{"formula": "AgB2AsO6", "sg": "C2/c, no. 15", "xc": "r²SCAN+rVV10", "elastic constant (C46) [GPa]": -7.2}